1. Ag1 La1 Ni1 Si2 [P4/nmm], neutral vacant lanthanum site, 30-atom simulation cell, with respect to the elemental phases: PET-OMat-S (machine-learned potential) formation enthalpy 4.51 eV
2. ordered Al0.75Ga0.25B2 [Fmmm]: PET-OMAD-S (machine-learned potential) volume per atom 8.7 Å³ per atom
3. Ir3 Rh2 [I4/mmm], neutral vacant iridium site (next to 8 Ir and 4 Rh), supercell of 25 atoms, under rhodium-rich conditions: DFT-HSE06 (remark: doubtful: it includes the strain energy of another functional's geometry) formation enthalpy 1.90 eV
4. Ag1 C2 Cu1 N2 O2 [P-1]: rev-vdW-DF2 mass per unit volume 3.628 g/cm³, average nearest-neighbour interatomic distance 1.418 Å, average bond length from Ag to its 2 closest atoms 2.229 Å, average bond length from Cu to its 2 closest atoms 1.883 Å
5. Ir2 Pt1 [Cmcm], nickel on the platinum site, substituted fraction x = 1/12: DFT-PBEsol substitution energy -0.10 eV
6. ordered YbNi2As0.5P1.5 [Amm2]: DFT-PBEsol (remark: doubtful: it relaxed to a cell whose proportions differ from the given one's by over 8%) volume per atom 13.9 Å³ per atom
7. Fe1 La1 P2 Ru1 [I-4m2], hafnium on the lanthanum site, substituted fraction x = 1/5: DFT-r2SCAN length of lattice vector a 3.928 Å, cell length c 10.37 Å, mean dopant–neighbour distance over the 16 closest atoms 3.146 Å, relative variation of the volume per atom -5.307 %
8. RuTlOCl4, neutral Cl vacancy in a sheet, 28-atom cell: DFT (LDA) N(E) within ~0.4 eV of E_F 0.501 states/eV per atom